Formula	Symmetry	Case	Method	Remark	Result
amorphous oxide of Ga and Zn in the atomic ratio 2:1	-	O atom (bonded to 3 Ga; to 2 Ga and 1 Zn without the defect; 1.76 Å from the defect) at an O vacancy (charge +2; the missing O was bonded to 3 Ga; nearest metals Ga at 1.9 Å, Ga at 1.9 Å, Ga at 2.1 Å, Ga at 3.2 Å and Zn at 3.5 Å)	HSE06 on r2SCAN geometries	such values missed their lab check; a learned potential made the glass; includes a lasting rearrangement of the glass	quadrupole coupling C_Q of ¹⁷O 5.56 MHz
As2Se3	C2/m	Pd on As's site, on the 4i site with 3 Se neighbours at a mean 2.47 Å	r2SCAN+rVV10 with HSE06 band edges	a charge may not be stable; a further charge may be stable; this method missed its lab check	highest stable charge 1 e